{"formula": "PtCo2Ni2Si10", "sg": "R3m", "case": "at 3 GPa", "xc": "MGGAC", "density of states within about 0.4 eV of the Fermi level [states/eV per atom]": 0.177}
{"formula": "Tl2CdPbS4", "sg": "P4_2/mcm, tetragonal", "xc": "PBEsol", "density of states within about 0.4 eV of the Fermi level [states/eV per atom]": 0.414, "energy relative to the I-42m order [meV/atom]": 57.65}